First-principles data

| Crystal | Symmetry | Case | Method | Remark | Result |
|---|---|---|---|---|---|
| baddeleyite-type TiO$_{2}$ | P2$_{1}$/c | nitrogen atom occupying an oxygen lattice site, Wyckoff 4e, x = 0.05, y = 0.74, z = 0.54 | r2SCAN with HSE06 band edges | further charges may be stable | ZPL energy for electron capture by the 0 charge state 2.64 eV; reorganization energy for electron capture by the q = 0 defect 1.01 eV; average phonon energy for electron capture in charge state 0 57 meV; lower bound on the Huang–Rhys factor S for electron capture in charge state 0 17.8; classical electron capture barrier ΔE$_{b}$ (initial charge 0) 0.65 eV; peak emission energy E$_{em}$ for electron capture at charge 0 (if radiative) 1.62 eV |
| Cd$_{4}$Te$_{2}$SeS(001) surface | I$\bar{4}$2m | half a layer of Cd termination above 2 Te, from the bulk band edges | r2SCAN+rVV10 | - | E$_{vac}$ − E$_{VBM}$ 5.3 eV |
| Mg$_{2}$NiRh$_{5}$B$_{2}$(110) surface | P4/mbm | 2 Ni termination above MgRh$_{2}$ and, on the other side, MgRh$_{2}$ termination above B | r²SCAN | - | averaged surface energy E$_{surf}$ 2.05 J m⁻²; half the trace of the mean surface stress tensor (tensile positive) 2.0 N/m |
| hexagonal CdTe | - | cadmium interstitial, at the chemical potential limit most favorable to the defect | r2SCAN+rVV10 with HSE06 band edges | further charges may be stable | energy of formation for net charge +2 with the electron chemical potential at the VBM -0.31 eV; energy of formation for net charge +1 with the electron chemical potential at the VBM 0.46 eV; energy of formation for net charge 0 with the electron chemical potential at the VBM 1.62 eV |
| Sr$_{2}$NF | Fd$\bar{3}$m | lithium atom occupying a strontium lattice site | r2SCAN with HSE06 band edges | further charges may be stable | (0/-1) level relative to the valence band maximum 0.76 eV |
| CaMg$_{2}$F$_{6}$(010) surface | C2/m | CaMg$_{2}$F$_{6}$ termination above CaMg$_{2}$F$_{6}$, from the bulk band edges | HSE06 | - | electron affinity 0.4 eV |
| bixbyite In2O3 | Ia-3 | Mg on In's site next to Mg on In's site | PBE0 | the host may rearrange around Mg_In–Mg_In(+1) | (+1/0) level relative to the valence band maximum 0.84 eV |
| BaTl$_{2}$(10$\bar{1}$2) surface | P6$_{3}$/mmc | Tl termination above Tl and 2 Ba | r²SCAN | - | perpendicular relaxation of the outermost thallium atoms away from the slab's central plane -0.70 Å |
| simple cubic Sb(110) surface | - | half a layer of Sb termination above Sb | r2SCAN+rVV10 | - | surface energy 0.6 J m⁻² |
| Cu$_{2}$O | Pn$\bar{3}$m | cadmium atom occupying a copper lattice site, at the chemical potential limit most favorable to the defect | r2SCAN with HSE06 band edges | - | E$_{form}$ (E$_{F}$ at midgap) 1.43 eV |
| BaSF(11$\bar{2}$) surface | C2/m | F termination above BaS, from the bulk band edges | r²SCAN | - | E$_{vac}$ − E$_{VBM}$ 4.4 eV |
| ordered HgSe$_{0.75}$S$_{0.25}$(110) surface | Pmn2$_{1}$ | HgS termination above HgSe | r2SCAN+rVV10 | - | mean in-plane tensile surface stress 0.3 N/m |
| SbOF3 | P-1 | - | r2SCAN+rVV10 | - | theoretical single-layer band gap 4.10 eV; theoretical minimum vertical band gap of the free-standing layer 4.11 eV; theoretical E$_{g}$ (monolayer, with SOC) 4.11 eV |
| Mo3Co2N | P4132 | (110) surface, ending in 2 Mo over Co2N | r²SCAN | - | work function 4.2 eV |
| SnSiO$_{3}$ | R$\bar{3}$ | - | HSE06 | - | theoretical single-layer band gap 4.68 eV |
| alpha-GeTe | - | carbon atom occupying a tellurium lattice site | HSE06 | further charges may be stable | (0/-1) level relative to the valence band maximum 0.00 eV; (0/-1) level's depth below the conduction band minimum 0.73 eV; (-1/-2) level relative to the valence band maximum 0.00 eV; (-1/-2) level's depth below the conduction band minimum 0.73 eV |
| titanite-type CaSi$_{2}$O$_{5}$(100) surface | C2/c | O termination above O and CaSi$_{2}$O | r²SCAN | - | perpendicular relaxation of the outermost oxygen atoms away from the slab's central plane -0.12 Å |
| Co$_{2}$MnGe$_{0.75}$Sn$_{0.25}$ | Fm$\bar{3}$m | random solid solution | r²SCAN | - | ΔE$_{f}$ -0.2 eV atom⁻¹ |
| BaHI$_{3}$O$_{9}$ | P2$_{1}$/c | barium interstitial, host decomposition products as atomic reservoirs | r2SCAN with HSE06 band edges | further charges may be stable | E$_{form}$ (E$_{F}$ at midgap) 4.37 eV |
| SrZn$_{2}$(110) surface | Imma | half a layer of Sr termination above Zn | r²SCAN | - | perpendicular relaxation of the outermost strontium atoms away from the slab's central plane 0.05 Å |
| BaAl$_{4}$O$_{7}$ | Pmn2$_{1}$ | aluminum vacancy, 4b position, fractional coordinates 0.25, 0.18, 0.47 | r2SCAN with HSE06 band edges | further charges may be stable | number of unpaired electrons in the +2 charge state 1; number of unpaired electrons in the +1 charge state 2; number of unpaired electrons in the 0 charge state 1; number of unpaired electrons in the -1 charge state 0.00; number of unpaired electrons in the -3 charge state 0.00 |
| Hg$_{2}$(AsO$_{4}$)F | C2/c | oxygen on the fluorine site | HSE06 | - | (+1/0) level relative to the valence band maximum 0.39 eV; (+1/0) level's depth below the conduction band minimum 1.82 eV; (0/-1) level relative to the valence band maximum 1.03 eV; (0/-1) level's depth below the conduction band minimum 1.18 eV |
| CaPdAl(001) surface | Pbcm | CaPd termination above Al | r²SCAN | - | work function 3.0 eV |
| 3C-SiC | - | Cr$_\text{i}$ diffusion, q=+1, unpaired electrons: 5 | HSE06 | this method missed its lab check | migration energy for three-dimensional diffusion 2.90 eV |
| zinc blende Si$_{0.5}$Ge$_{0.5}$ | - | phosphorus–arsenic defect pair (P$_\text{Si}$–As$_\text{Si}$), ordered alloy | HSE06 | As_Si–P_Si can rearrange into a lower defect; P_Si(+1) can rearrange into a lower defect | binding energy E$_{b}$ ((As$_\text{Si}$–P$_\text{Si}$) (q = +2) formed from As$_\text{Si}$ (q = +1) + P$_\text{Si}$ (q = +1), positive = bound) -0.28 eV |
| HfO2 | Pca21 | La on Hf's site next to Mg on Hf's site | PBE0 | the host may rearrange around Mg_Hf(0) | binding energy E$_{b}$ ((La$_\text{Hf}$–Mg$_\text{Hf}$) (q = -1) formed from La$_\text{Hf}$ (q = -1) + Mg$_\text{Hf}$ (q = 0), positive = bound) 1.04 eV |
| alpha-TeO$_{2}$ | - | chlorine atom occupying an oxygen lattice site | HSE06 | - | (+1/-1) level relative to the valence band maximum 3.10 eV; (+1/-1) level's depth below the conduction band minimum 1.06 eV |
| ZrO$_{2}$ | Pca2$_{1}$ | manganese at an interstitial site | r2SCAN with HSE06 band edges | further charges may be stable | number of unpaired electrons in the +4 charge state 3; number of unpaired electrons in the +1 charge state 2; number of unpaired electrons in the -1 charge state 0.00; number of unpaired electrons in the -2 charge state 1 |
| PrV$_{2}$Al$_{20}$(111) surface | Fd$\bar{3}$m | Pr termination above 3 Al | r²SCAN | - | work function 3.5 eV |
| Ag$_{2}$GeS$_{3}$(100) surface | Cmc2$_{1}$ | AgS termination above GeS | r²SCAN | - | perpendicular relaxation of the outermost silver atoms away from the slab's central plane -0.59 Å; perpendicular relaxation of the outermost sulfur atoms away from the slab's central plane 0.05 Å |
| bulk 2H-MoS$_{2}$ | - | Al$_\text{i}$ diffusion, q=+1 | HSE06 | this method missed its lab check | energy barrier for diffusion within the (0 0 1) plane 1.33 eV |
| β-Ga$_{2}$O$_{3}$ | - | V$_\text{O}$-mediated S$_\text{O}$ diffusion, q=+2 | r²SCAN | this method missed its lab check | E$_{mig}$ for diffusion along [0 1 0] 2.04 eV |